NiPt3Al [Cm] / DFT (r2SCAN) / density of states N(E) averaged over approximately EF ± 0.4 eV 0.949 states/eV per atom / maximum zone-centre vibrational frequency of the computational cell 307.3 cm^-1 / energy of mixing ΔE_mix (reference states: Ni4Al and Pt4Al, both in space group I4/m) -58.85 meV per atom
Ag6In [C2/m, monoclinic] / r2SCAN+SOC / density of states N(E) averaged over approximately EF ± 0.4 eV 0.268 states/eV per atom
Co2NiSi3P6 [C2, monoclinic], at 8 GPa / DFT (r2SCAN) / density of states N(E) averaged over approximately EF ± 0.4 eV 0.428 states/eV per atom
TiW3S5Te3 [P3m1, trigonal] / r2SCAN+D3(BJ) / density of states N(E) averaged over approximately EF ± 0.4 eV 0.243 states/eV per atom
TiN [P63/mmc] / DFT-PBEsol / density of states N(E) averaged over approximately EF ± 0.4 eV 0.483 states/eV per atom
FeCoNi3 [Cm, monoclinic] / AM05 / density of states N(E) averaged over approximately EF ± 0.4 eV 1.182 states/eV per atom / spin polarisation in the vicinity of the Fermi level -58.25 % / maximum site-projected spin moment 2.490 μB
ordered Y2Hf0.5Zr0.5N3 [C2/m, monoclinic], -3.6% biaxial strain in the (001) plane, other dimensions held / TM / density of states N(E) averaged over approximately EF ± 0.4 eV 0.179 states/eV per atom
TiMo2Al9 [Fmmm, orthorhombic] / vdW-DF2 / density of states N(E) averaged over approximately EF ± 0.4 eV 0.406 states/eV per atom
Lu3Ni2O6 [I4/mmm] / hybrid DFT (HSE06) / density of states N(E) averaged over approximately EF ± 0.4 eV 0.142 states/eV per atom
HfPtGa [P-6m2] / r2SCAN+SOC / density of states N(E) averaged over approximately EF ± 0.4 eV 0.608 states/eV per atom
Y2CoNiSe6 [R-3, rhombohedral] / DFT (LDA) / density of states N(E) averaged over approximately EF ± 0.4 eV 0.536 states/eV per atom
SrLaAu2Sn2 [C2/m, monoclinic] / DFT (r2SCAN) (remark: doubtful: it relaxed to a cell whose proportions differ from the given one's by over 8%) / density of states N(E) averaged over approximately EF ± 0.4 eV 0.595 states/eV per atom / maximum zone-centre vibrational frequency of the computational cell 173.5 cm^-1
Ti7NbC4 [R3m, rhombohedral] / DFT-PBEsol / density of states N(E) averaged over approximately EF ± 0.4 eV 0.580 states/eV per atom / Voigt–Reuss–Hill shear modulus 72.11 GPa / Young's modulus E in the Hill approximation 186.1 GPa / C11 272.4 GPa / C12 96.43 GPa / C13 72.43 GPa
Ta4SiC [P2/m, monoclinic] / MS-PBEl / density of states N(E) averaged over approximately EF ± 0.4 eV 0.429 states/eV per atom / energy of mixing ΔE_mix (reference states: Ta2C and Ta2Si, both in space group P-3m1) 187.7 meV per atom
La2Rh [Pnnm, orthorhombic] / rev-vdW-DF2 / density of states N(E) averaged over approximately EF ± 0.4 eV 1.018 states/eV per atom
Mg2Y2Ag3Au [I4mm, tetragonal] / DFT (r2SCAN) / density of states N(E) averaged over approximately EF ± 0.4 eV 0.520 states/eV per atom / maximum zone-centre vibrational frequency of the computational cell 219.9 cm^-1 / energy of mixing ΔE_mix (reference states: MgYAu2 and MgYAg2, both in space group P4/mmm) -6.868 meV per atom
Co6ZnGaSn4 [P6/mmm], on the lattice of Co6ZnGaGe4 / GAM / density of states N(E) averaged over approximately EF ± 0.4 eV 0.908 states/eV per atom / spin polarisation in the vicinity of the Fermi level -45.26 % / maximum site-projected spin moment 0.773 μB
In3SeS [P2/m, monoclinic] / vdW-DF-cx / density of states N(E) averaged over approximately EF ± 0.4 eV 0.228 states/eV per atom
In3S2 [C2/m, monoclinic] / DFT (r2SCAN) / density of states N(E) averaged over approximately EF ± 0.4 eV 0.171 states/eV per atom / maximum zone-centre vibrational frequency of the computational cell 240.7 cm^-1
ordered Hf0.25Zr0.25Ti0.5TaGe [Amm2, orthorhombic], at 8 GPa / hybrid DFT (HSE06) / density of states N(E) averaged over approximately EF ± 0.4 eV 0.389 states/eV per atom
Te [Fmmm, orthorhombic] / vdW-DF-cx / density of states N(E) averaged over approximately EF ± 0.4 eV 0.686 states/eV per atom / maximum zone-centre vibrational frequency of the computational cell 135.2 cm^-1
Li4Hf2ZnIn5 [I4/mmm, tetragonal] / HISS / density of states N(E) averaged over approximately EF ± 0.4 eV 0.292 states/eV per atom / energy of mixing ΔE_mix (reference states: Li2HfZn3 and Li2HfIn3, both in space group P4/mmm) -0.483 meV per atom
A15 Nb3Ir / TASK / density of states N(E) averaged over approximately EF ± 0.4 eV 0.616 states/eV per atom
AgMg5 [P-62m] / DFT (r2SCAN) / density of states N(E) averaged over approximately EF ± 0.4 eV 0.279 states/eV per atom / maximum zone-centre vibrational frequency of the computational cell 287.5 cm^-1
WSnSe3Te [P3m1, trigonal] / rVV10 / density of states N(E) averaged over approximately EF ± 0.4 eV 0.388 states/eV per atom
Ti5VC3N3 [P3m1, trigonal] / hybrid DFT (HSE06) / density of states N(E) averaged over approximately EF ± 0.4 eV 0.269 states/eV per atom
L12 NbRh3 / hybrid DFT (HSE06) / density of states N(E) averaged over approximately EF ± 0.4 eV 0.398 states/eV per atom
Ru4Ni3PdP4 [P-43m] / LAK (remark: doubtful) / density of states N(E) averaged over approximately EF ± 0.4 eV 0.503 states/eV per atom
Hf3Rh6Zn2Ga [Immm, orthorhombic] / DFT-PBEsol / density of states N(E) averaged over approximately EF ± 0.4 eV 0.456 states/eV per atom
Mg6NiPtPd4 [I4/mmm], +1.6% uniaxial strain along [001] / DFT-PBEsol / density of states N(E) averaged over approximately EF ± 0.4 eV 0.291 states/eV per atom / strain energy 0.833 meV per atom / uniaxial stress σ (positive in tension) 1.085 GPa
RuIrGa2 [P4/mmm, tetragonal] / HLE17 / density of states N(E) averaged over approximately EF ± 0.4 eV 0.362 states/eV per atom
Ru4NiPd3Si4 [I-42m, tetragonal] / HSE12 / density of states N(E) averaged over approximately EF ± 0.4 eV 0.206 states/eV per atom / spin polarisation in the vicinity of the Fermi level -51.14 % / maximum site-projected spin moment 1.468 μB